Computed values

Calculations on PtZrTaNbS8 (P2/m, No. 10) with DFT-PBEsol yield a DOS near E_F (about ±0.4 eV) of 0.425 states/eV per atom.
With DFT (LDA), we obtain for BaFe2Se3 (Cmcm) a DOS near E_F (about ±0.4 eV) of 0.677 states/eV per atom.
Calculations on Cu3V2Sb4 (P6_3/mmc, No. 194) with DFT-PBEsol yield a DOS near E_F (about ±0.4 eV) of 0.453 states/eV per atom.
With DFT-r2SCAN, we obtain for V2NbMoO8 (Pm, No. 6) a DOS near E_F (about ±0.4 eV) of 0.399 states/eV per atom, a degree of spin polarisation around E_F of 70.45 % and a largest on-site spin moment of 1.663 μ_B.